DFT results

Mo$_{3}$Nb$_{5}$ (space group P4/mmm) (+2% biaxial strain in the (100) plane) was studied in r²SCAN, where its mean atomic volume equals 17.4 Å³ per atom. ScPdAg (space group I4mm) was studied in PET-OMat-S (machine-learned potential), where its mean atomic volume equals 18.1 Å³ per atom. ZrSn2C3 (space group Imm2) was studied in r²SCAN, where its mean atomic volume equals 16.4 Å³ per atom. Within PET-OMat-S (machine-learned potential), Cl$_{6}$Cs$_{2}$KY (space group Fm-3m) is found to have a mean atomic volume of 36.4 Å³ per atom.